DFT results

| formula | space group | functional | shear modulus [GPa] | Young's modulus [GPa] |
|---|---|---|---|---|
| tetragonal CaGa2Pd2 | P4/nmm | r2SCAN meta-GGA | 20 | 55 |
| triclinic CaO5PtSi | P-1 | r2SCAN meta-GGA | 56 | 144 |